clean InAs(110) surface, etch step *In + *AsH2 + HF(g) → *In-F + AsH3(g) (HF turning AsH2 into AsH3; once the site has reacted with 2 HF), 1.57 nm² cell; r2SCAN+rVV10 (remark: its k-points omit Γ, so the gap may be too wide); position of the slab's highest filled level prior to reaction, with the vacuum level set to zero -5.46 eV; E_LUMO − E_vac of the slab before reaction -3.73 eV; highest occupied energy level of the slab relative to vacuum after the reaction step and removal of any gaseous product -5.76 eV; position of the slab's lowest empty electronic level after the step and loss of any gaseous product (vacuum level set to zero) -4.13 eV
AlN(10-10), with one OH on each top Al and one H on each top N, etch step *Al + *NH + HF(g) + NH3(g) → *Al-F + *NH-H + NH3(g) (HF splitting its H-F bond over Al and NH, with NH3 as the proton's relay), 0.93 nm² cell; r2SCAN+rVV10 (remark: the surface is metastable, as it has a lower form); position of the slab's highest filled level prior to reaction, with the vacuum level set to zero -6.95 eV; E_LUMO − E_vac of the slab before reaction -1.85 eV
(101) face of α-cristobalite (SiO₂) bearing 4.9 single silanols (≡Si–OH) per square nanometre, reaction Ge-O-H* + ZnEt2 → Ge-O-ZnEt* + C2H6 (next cycle's ligand exchange; following O-H* + GeCl4 → O-GeCl3* + HCl and then O-GeCl3* + H2O → O-GeCl2(OH)* + HCl and then O-GeCl2(OH)* + H2O → O-GeCl(OH)2* + HCl and then O-GeCl(OH)2* + H2O → O-Ge(OH)3* + HCl; the grafted Ge is bonded to one O of the surface), 1.63 nm² cell; r2SCAN+rVV10 (remark: other bonds change too); highest occupied level of the slab relative to the vacuum level after the reaction and removal of any gaseous product -6.50 eV; slab ε_LUMO referenced to the vacuum level (after the step, any evolved gas removed) -1.86 eV; Δμz per cell (z outward, surface after the step minus surface before, any gaseous product removed) 0.06 e Å
hydroxylated monoclinic HfO2(001), with 7.6 bridging OH per nm², reaction O-TaCl4* + H2O → O-TaCl3(OH)* + HCl (co-reactant's ligand exchange; following O-H* + TaCl5 → O-TaCl4* + HCl; the grafted Ta is bonded to two O of the surface), 1.06 nm² cell; r2SCAN+rVV10; ε_HOMO of the starting slab relative to the vacuum level -7.82 eV; vacuum-referenced LUMO level of the slab prior to the reaction -4.25 eV
H-terminated Si(100)-(2×1) (one H per dimer atom), etch step H2O2(g) → H2O (near the surface, with no covalent bond to it) + O (on the site's neighbour Si and a further Si), with the surface's Si-Si parted (the first reaction of H2O2 near the Si-Si back bond of (*Si)2(*SiH)SiH; biaxially strained by +2%), 1.23 nm² cell; r2SCAN+rVV10 (remark: its k-points omit Γ, so the gap may be too wide); position of the slab's highest filled level prior to reaction, with the vacuum level set to zero -5.44 eV; E_LUMO − E_vac of the slab before reaction -3.79 eV
β-Si₃N₄(0001) surface with 6.0 Cl atoms and 6.0 NH groups per nm², etch step (*N)2(*NH)SiCl + HF(g) + H2O(g) → (*N)2SiClF + *NH2 + H2O(g) (HF breaking the Si-N back bond (to *NH), with H2O as the proton's relay), 1.50 nm² cell; r2SCAN+rVV10 (remark: one edge is a state of the slab's back); position of the slab's highest filled level prior to reaction, with the vacuum level set to zero -6.42 eV; E_LUMO − E_vac of the slab before reaction -1.85 eV
hydroxylated α-Al₂O₃(0001), with 15.3 bridging OH per nm², reaction O-H* + AlMeCl2 → O-AlCl2* + CH4 (first ligand exchange), 1.37 nm² cell; r2SCAN+rVV10; highest occupied level of the slab relative to the vacuum level after the reaction and removal of any gaseous product -6.90 eV; slab ε_LUMO referenced to the vacuum level (after the step, any evolved gas removed) -1.67 eV; Δμz per cell (z outward, surface after the step minus surface before, any gaseous product removed) -1.15 e Å
Si₀.₅Ge₀.₅(100)(2×1) with two H per dimer (one on each atom), etch step (*Si)GeH3 → *SiH + GeH2(g) (GeH2 leaving; once the site has reacted with 2 H2), at the Ge that starts bonded to H at 1.53, H at 1.53, H at 1.54 and Si at 2.40 Å, whose 1.53 Å bond breaks, whose 2.40 Å bond breaks, 1.22 nm² cell; r2SCAN+rVV10 (remark: its k-points omit Γ, so the gap may be too wide; may include the relief of strain in an etched pit; one random arrangement of the alloy); highest occupied energy level of the slab relative to vacuum after the reaction step and removal of any gaseous product -5.09 eV; position of the slab's lowest empty electronic level after the step and loss of any gaseous product (vacuum level set to zero) -3.26 eV